## amorphous SiO2 surface carrying 4.1 × 10¹⁴ OH/cm², band of the antisymmetric C-H stretch of CH3 bonded to O (4 modes per cell) at the reacting site after the step O-H* + Si(nPr)(OMe)3 → O-Si(nPr)(OMe)2* + MeOH, 1.5 nm² cell
r²SCAN+rVV10 results
remark: such values missed their lab check in r2SCAN+rVV10; one small patch, and a learned potential made the glass; the product may have lower forms
harmonic vibrational frequency of the band's lowest mode: 3085 cm-1
position of the band's highest-lying mode in the harmonic approximation: 3143 cm-1